Calculated properties

1. HfO2 (Pca21), C on O's site next to N on O's site, charge 0, spin 1/2, on the O site with 4 Hf at a mean 2.18 Å and the O site with 4 Hf at a mean 2.18 Å, about C1 symmetry, nucleus: O with 3 Hf at 2.01 to 2.26 Å, 2.59 Å from the atom with the most spin: r2SCAN on HSE06 geometries (remark: the electron may be partly the host's own; in a test radical the isotropic part was over 25% off the all-electron value) isotropic ¹⁷O hyperfine coupling a -12.9 MHz, axial ¹⁷O hyperfine coupling b (A∥ = a + 2b) -4.46 MHz
2. monoclinic ZrO$_{2}$ (P2$_{1}$/c, #14), fluorine–chlorine defect pair (F$_\text{i}$–Cl$_\text{O}$), charge +1, spin 1/2, on the O site with 3 Zr at a mean 2.09 Å, about C1 symmetry, nucleus: O with 3 Zr at 2.04 to 2.14 Å, 2.57 Å from the atom with the most spin: PBEsol on HSE06 geometries (remark: this charge is never the stable one) isotropic ¹⁷O hyperfine coupling a -4.30 MHz, axial ¹⁷O hyperfine coupling b (A∥ = a + 2b) -4.69 MHz, quadrupole coupling eQVzz/h of ¹⁷O -0.68 MHz, net spin on the atom (in its Voronoi cell) 0.028 electrons
3. sapphire (Al$_{2}$O$_{3}$), chromium-for-aluminum substitution (Cr$_\text{Al}$), charge -2, spin 5/2, about C3 symmetry, nucleus: O with 3 Al at 1.78 to 1.87 Å, 2.5 Å from the atom with the most spin, mean of 3 alike: PBEsol on HSE06 geometries isotropic ¹⁷O hyperfine coupling a -10.8 MHz, axial ¹⁷O hyperfine coupling b (A∥ = a + 2b) -1.16 MHz, quadrupole coupling eQVzz/h of ¹⁷O 2.80 MHz, net spin on the atom (in its Voronoi cell) 0.054 electrons